First-principles data

[AM05] Sr2ZrTiO6 (space group I4/m), La substituting for Sr, 1 in 6: calculated widest gap near the Fermi level = 2.893 eV, calculated gap between filled and empty levels = 0.000 eV
[DFT-PBEsol] AlRu (space group R-3m): density of states within about 0.4 eV of the Fermi level = 0.759 states/eV per atom